First-principles data

Ba4ZrN4 [P-1] by r²SCAN with spin–orbit coupling (remark: The undoped crystal's own electrons and holes change the coefficient by 10 μV/K or more up to 10¹⁸ per cm³ at 900 K, and the second set's often at heavier doping and lower temperature too. Those values hang on the gap, and on giving electrons and holes the same relaxation time. r2SCAN usually makes a gap too narrow. HSE06 gives these bands a gap of 1.84 eV) => equilibrium electron-hole pair density of the undoped crystal at 600 K 4.7e+14 per cm³, equilibrium electron-hole pair density of the undoped crystal at 900 K 7.5e+16 per cm³
orthorhombic LiLaGe2 [Pnma, no. 62] by r²SCAN with spin–orbit coupling (remark: The undoped crystal's own electrons and holes change the coefficient by 10 μV/K or more up to 10²¹ per cm³ at 300 K, up to 10²¹ at 600 K and up to 10²¹ at 900 K, and the second set's often at heavier doping and lower temperature too. Those values, of which some even have their sign reversed, hang on the overlap, and on giving electrons and holes the same relaxation time. r2SCAN can close a real gap. HSE06 gives these bands no gap) => equilibrium electron-hole pair density of the undoped crystal at 300 K 8.3e+20 per cm³, equilibrium electron-hole pair density of the undoped crystal at 600 K 8.8e+20 per cm³, equilibrium electron-hole pair density of the undoped crystal at 900 K 9.9e+20 per cm³
hexagonal SmCuPb [P63mc, no. 186] by HSE06 => equilibrium electron-hole pair density of the undoped crystal at 300 K 3.6e+20 per cm³, equilibrium electron-hole pair density of the undoped crystal at 600 K 3.8e+20 per cm³, equilibrium electron-hole pair density of the undoped crystal at 900 K 4.2e+20 per cm³
cubic In7GaP8 [F-43m, no. 216] by HSE06 with spin–orbit coupling => equilibrium electron-hole pair density of the undoped crystal at 900 K 3.2e+15 per cm³
rock-salt TbN by HSE06 => equilibrium electron-hole pair density of the undoped crystal at 600 K 2.5e+16 per cm³, equilibrium electron-hole pair density of the undoped crystal at 900 K 6.4e+17 per cm³
trigonal Ge5As2Te8 [P-3m1, no. 164] by HSE06 with spin–orbit coupling => equilibrium electron-hole pair density of the undoped crystal at 300 K 4.2e+17 per cm³, equilibrium electron-hole pair density of the undoped crystal at 600 K 5e+18 per cm³, equilibrium electron-hole pair density of the undoped crystal at 900 K 2.1e+19 per cm³
CdSiSb2 [I-42d] by HSE06 with spin–orbit coupling => equilibrium electron-hole pair density of the undoped crystal at 600 K 1.8e+15 per cm³, equilibrium electron-hole pair density of the undoped crystal at 900 K 9.4e+16 per cm³
L12 YAl3 [Pm-3m, no. 221] by HSE06 with spin–orbit coupling => equilibrium electron-hole pair density of the undoped crystal at 300 K 5.5e+21 per cm³, equilibrium electron-hole pair density of the undoped crystal at 600 K 5.5e+21 per cm³, equilibrium electron-hole pair density of the undoped crystal at 900 K 5.5e+21 per cm³
Ga2SbP [P-4m2] by r²SCAN with spin–orbit coupling (remark: The undoped crystal's own electrons and holes change the coefficient by 10 μV/K or more up to 10¹⁸ per cm³ at 600 K and up to 10¹⁹ at 900 K, and the second set's often at heavier doping and lower temperature too. Those values, of which some even have their sign reversed, hang on the gap, and on giving electrons and holes the same relaxation time. r2SCAN usually makes a gap too narrow. HSE06 gives these bands a gap of 0.68 eV) => equilibrium electron-hole pair density of the undoped crystal at 300 K 1.3e+15 per cm³, equilibrium electron-hole pair density of the undoped crystal at 600 K 2.3e+17 per cm³, equilibrium electron-hole pair density of the undoped crystal at 900 K 2.1e+18 per cm³
monoclinic Zr2TiSe6 [C2/m, no. 12] by HSE06 with spin–orbit coupling => equilibrium electron-hole pair density of the undoped crystal at 300 K 2.4e+15 per cm³, equilibrium electron-hole pair density of the undoped crystal at 600 K 8.1e+17 per cm³, equilibrium electron-hole pair density of the undoped crystal at 900 K 8e+18 per cm³
Cu2WTe4 [I-42m] by r²SCAN with spin–orbit coupling (remark: The undoped crystal's own electrons and holes change the coefficient by 10 μV/K or more up to 10¹⁸ per cm³ at 600 K and up to 10¹⁹ at 900 K, and the second set's often at heavier doping and lower temperature too. Those values hang on the gap, and on giving electrons and holes the same relaxation time. r2SCAN usually makes a gap too narrow. HSE06 gives these bands a gap of 0.95 eV) => equilibrium electron-hole pair density of the undoped crystal at 300 K 1.2e+14 per cm³, equilibrium electron-hole pair density of the undoped crystal at 600 K 2.5e+17 per cm³, equilibrium electron-hole pair density of the undoped crystal at 900 K 4.8e+18 per cm³
beta-ZrNI by r²SCAN with spin–orbit coupling (remark: The undoped crystal's own electrons and holes change the coefficient by 10 μV/K or more up to 10¹⁸ per cm³ at 600 K and up to 10¹⁹ at 900 K, and the second set's often at heavier doping and lower temperature too. Those values hang on the gap, and on giving electrons and holes the same relaxation time. r2SCAN usually makes a gap too narrow. HSE06 gives these bands a gap of 1.07 eV) => equilibrium electron-hole pair density of the undoped crystal at 300 K 2.7e+14 per cm³, equilibrium electron-hole pair density of the undoped crystal at 600 K 2.6e+17 per cm³, equilibrium electron-hole pair density of the undoped crystal at 900 K 3.2e+18 per cm³
hexagonal CaAgBi [P63mc, no. 186] by r²SCAN with spin–orbit coupling (remark: The undoped crystal's own electrons and holes change the coefficient by 10 μV/K or more up to 10²⁰ per cm³ at 300 K, up to 10²⁰ at 600 K and up to 10²⁰ at 900 K, and the second set's often at heavier doping and lower temperature too. Those values, of which some even have their sign reversed, hang on the overlap, and on giving electrons and holes the same relaxation time. r2SCAN can close a real gap. HSE06 gives these bands no gap) => equilibrium electron-hole pair density of the undoped crystal at 300 K 6.6e+19 per cm³, equilibrium electron-hole pair density of the undoped crystal at 600 K 8.5e+19 per cm³, equilibrium electron-hole pair density of the undoped crystal at 900 K 1.1e+20 per cm³
orthorhombic BaNb2O4 [Pbcm, no. 57] by r²SCAN with spin–orbit coupling (remark: The undoped crystal's own electrons and holes change the coefficient by 10 μV/K or more up to 10¹⁸ per cm³ at 900 K, and the second set's often at heavier doping and lower temperature too. Those values hang on the gap, and on giving electrons and holes the same relaxation time. r2SCAN usually makes a gap too narrow. HSE06 gives these bands a gap of 1.46 eV) => equilibrium electron-hole pair density of the undoped crystal at 600 K 1.3e+16 per cm³, equilibrium electron-hole pair density of the undoped crystal at 900 K 5.3e+17 per cm³
monoclinic Ca2W3O8 [Cm, no. 8] by HSE06 with spin–orbit coupling => equilibrium electron-hole pair density of the undoped crystal at 900 K 6.4e+15 per cm³
kesterite Ag2ZnSnTe4 by r²SCAN with spin–orbit coupling (remark: The undoped crystal's own electrons and holes change the coefficient by 10 μV/K or more up to 10¹⁹ per cm³ at 600 K and up to 10¹⁹ at 900 K, and the second set's often at heavier doping and lower temperature too. Those values, of which some even have their sign reversed, hang on the gap, and on giving electrons and holes the same relaxation time. r2SCAN usually makes a gap too narrow. HSE06 gives these bands a gap of 0.69 eV) => equilibrium electron-hole pair density of the undoped crystal at 300 K 7.7e+15 per cm³, equilibrium electron-hole pair density of the undoped crystal at 600 K 6.5e+17 per cm³, equilibrium electron-hole pair density of the undoped crystal at 900 K 5.1e+18 per cm³